r2SCAN+U gives Na2CoF4 (space group Pbam, No. 55) a zz component of the Na electric-field-gradient tensor in its principal axis system of -0.68 ×10²¹ V/m², a (Vxx − Vyy)/Vzz at the Na site of 0.86, a magnitude of e²qQ/h at the Na site of 1.71 MHz, a highest NQR transition frequency for Na of 0.956 MHz, a zz component of the Co electric-field-gradient tensor in its principal axis system of 8.95 ×10²¹ V/m² and a (Vxx − Vyy)/Vzz at the Co site of 0.68. DFT (r2SCAN) gives VCuSb (space group I4/mmm, No. 139) a magnitude of e²qQ/h at the Cu site of 4.91 MHz, a highest NQR transition frequency for Cu of 2.46 MHz, a zz component of the Sb electric-field-gradient tensor in its principal axis system of -11.7 ×10²¹ V/m², a (Vxx − Vyy)/Vzz at the Sb site of 0.00, a magnitude of e²qQ/h at the Sb site of 154 MHz and a highest NQR transition frequency for Sb of 46.2 MHz. DFT (r2SCAN) gives Ca2Ni3Zn (space group P63/mmc) an average partial charge on calcium by Bader partitioning of 1.25 e, an average partial charge on nickel by Bader partitioning of -0.73 e and an average partial charge on zinc by Bader partitioning of -0.31 e. DFT (r2SCAN) gives Sr2Pt2Al (space group C2/c, No. 15) an elastic modulus c46 of 2.9 GPa. DFT (r2SCAN) predicts that Y3GeS6 (space group Cmc21, No. 36) has an average partial charge on yttrium by Bader partitioning of 2.04 e, an average partial charge on germanium by Bader partitioning of 1.10 e and an average partial charge on sulfur by Bader partitioning of -1.20 e. hybrid DFT (HSE06) gives C6H8N2O4 (space group P21/c, No. 14) a theoretical minimum direct band gap of 4.74 eV and a theoretical energy gap including spin-orbit interaction of 4.59 eV. DFT (r2SCAN) predicts that LaTaIr (space group P4/nmm) has a bare plasma frequency ωpl of 4.17 eV, a r.m.s. Fermi speed of 4.68 ×10⁵ m/s, a ρ0 × λ of 13.9 ×10⁻¹⁶ Ω m², a lowest Drude plasma frequency of 3.85 eV, a largest principal value of ωp of 4.32 eV and a best-axis ρλ of 13.2 ×10⁻¹⁶ Ω m². DFT (r2SCAN) gives Ca3AlO (space group Pm-3m) a colour parameter L* of 62, an a* of -1, a b* of -15 and a CIELAB chroma C* of 15.